Si dangling bond with two N and one O back bonds near the Si(001)/Si4O5N2 interface, 1.9 Å into the amorphous Si4O5N2 from interface 1, total charge 0, reaction: Si-H + HCl → Si-Cl + H2; r2SCAN+rVV10 + transition-state theory with a kT/h prefactor (remark: one path at one site in one model; not checked against measurements); log10 k_f (k_f in s⁻¹, ZPE-corrected) at 125 °C: -8.6; log10 k_f (k_f in s⁻¹, ZPE-corrected) at 400 °C: 0.4; log10(k_rev/s⁻¹) with zero-point energy correction at 125 °C: -14.0; log10(k_rev/s⁻¹) with zero-point energy correction at 400 °C: -2.8
amorphous phase of In-Ga-Zn-O with 1:3:2 cation stoichiometry, O atom (bonded to 1 In, 1 Ga and 1 Zn; 2.78 Å from the defect) at an O vacancy holding one H (charge +1; as H on metal; the missing O was bonded to 2 Ga and 1 Zn; nearest metals Ga at 1.7 Å, Zn at 1.9 Å, Ga at 2.1 Å, Ga at 2.9 Å and In at 3.5 Å); r²SCAN (remark: not checked against measurements; a learned potential made the glass; without the cell's charged background, about 0.2 eV higher per unit of positive charge; with the core hole its sign may differ); initial-state O 1s core-level shift (CLS) from the mean O binding energy in the defect-free film: -0.20 eV; defect-induced initial-state shift in the O 1s binding energy of the same atom: -0.14 eV
Wulff-shaped particle of brookite (Pbca) TiO2, with water at a chemical potential of -1.5 eV from a free molecule's energy at 0 K, from bulk and surface energies alone; LDA on r2SCAN+rVV10 geometries (remark: the same calculation in r2SCAN+rVV10 missed its lab check; probably wrong, as the bulk phases come out in the wrong order); equivalent sphere diameter above which it is more stable than the rutile (P42/mnm) phase (at that phase's density): 4.4 nm
the gas-phase dissociative ionization e⁻ + CHClBrI → CHBrI⁺ + Cl + 2 e⁻; CCSD(T)//ωB97X-D3(BJ); thermochemical onset at 0 K: 11.01 eV